Computed values

crystal  space group  system  functional  remark  highest zone-center phonon [cm⁻¹]
intermetallic Ba5In  P4/mmm  biaxial ε∥ = +2.4%, (100) plane  r²SCAN  without LO-TO splitting  81
ordered ZnS0.4Te0.6  Imm2  -  Stillinger-Weber (force field)  without LO-TO splitting  431
NaHTe  P2_1/m  -  optB88-vdW  without LO-TO splitting  1945
intermetallic TaAuCuZn  F-43m  -  GGA-PBEsol  without LO-TO splitting  160
CrIr3  Pm-3m  -  GGA-PBEsol  without LO-TO splitting  188
intermetallic LiYPdSn  F-43m  -  PET-OMat-S (machine-learned potential)  without LO-TO splitting  326
KNa2TlBrCl3  Pm  -  r²SCAN  without LO-TO splitting  175
BiAsSeTe2  R-3m  using the BiSbSeTe2 cell parameters  rVV10  without LO-TO splitting  169
Li2CdGeSe2Te2  Fmm2  biaxial ε∥ = +1%, (010) plane  HSE  without LO-TO splitting  343
Ga3B4P7  I-4m2  biaxial ε∥ = -2%, (100) plane  r²SCAN  without LO-TO splitting  739
titanium hafnium tungsten nitride (TiHfW2N4)  Pmm2  -  MACE-MPA-0 (machine-learned potential)  without LO-TO splitting  534
L12 Pd3Sn  Pm-3m  biaxially strained by +3% in the (110) plane, cell otherwise fixed  GGA-PBEsol  without LO-TO splitting  185
RuAsTe  P21/c  +5.4% shear strain between [100] and [010]  MACE-MPA-0 (machine-learned potential)  without LO-TO splitting  281
magnesium scandium selenide (MgSc2Se4)  I-42m  -  r²SCAN  without LO-TO splitting  299
niobium oxide (NbO)  Pm-3m  -0.5% uniaxial strain parallel to [111]  GGA-PBEsol  without LO-TO splitting  511
copper cadmium gallium selenide (CuCd2GaSe4)  I-4  biaxial ε∥ = -1.2%, (110) plane  GGA-PBEsol  without LO-TO splitting  245